r2SCAN meta-GGA run on tetragonal Hg3BeTe4 (I-42m) finished: computed band gap = 0.40 eV